- BaCaLaF7 (No. 14), spin-paired calculation: r2SCAN+U crystallographic density Dx 4.97 g/cc
- Sc6Si (R-3): r2SCAN largest atom-resolved magnetic moment 0.18 Bohr magnetons, magnetization 0.00 T, magnitude of the spin polarization at the Fermi level 0.00 %, E(lowest non-FM order) − E(FM) -25.5 meV per magnetic atom
- Ni2Pd4In (No. 65): PBEsol (remark: the magnetic order is undecided) largest atom-resolved magnetic moment 0.76 Bohr magnetons, magnetization 0.00 T, magnitude of the spin polarization at the Fermi level 0.00 %, E(lowest non-FM order) − E(FM) 0.0 meV per magnetic atom
- Cu5AlO3S (No. 1): r2SCAN+rVV10 formation enthalpy -1.1 eV/atom
- SrRu2S5 (Pmn21): r2SCAN cell volume per atom 18 Å3/atom
- NbWS5 (No. 6): r2SCAN+rVV10 formation enthalpy -0.9 eV/atom
- HfCo3(01-15) surface (No. 166): r2SCAN work function 4.1 eV
- CaMg5Bi3 (No. 164): r2SCAN crystallographic density Dx 5.06 g/cc, E_hull (compound itself excluded from the hull) 68 meV/atom, atomisation energy per atom 2.36 eV/atom, DOS(EF) 0.20 per eV per atom
- HgZnO2 (R-3m), (11-20) surface: r2SCAN E_surf 0.5 J/m²
- Mn3SnB (No. 221): r2SCAN magnetization M 2.0 μB per atom
- MgTiO2 (No. 160): HSE06 magnetization M 0.0 μB per atom
- Fe4Mo3O14 (No. 121): r2SCANh computed band gap Eg 0.0 eV
- Zn3InN3 (No. 141): r2SCAN cell volume per atom 13 Å3/atom
- Zr4Ti3TaMn12Ni4 (No. 146): r2SCAN formation enthalpy -0.2 eV/atom
- AuCr2SbO4 (No. 146): r2SCAN+U+rVV10 formation enthalpy -1.8 eV/atom
- RuAl2Si (No. 33): r2SCAN cell volume per atom 15 Å3/atom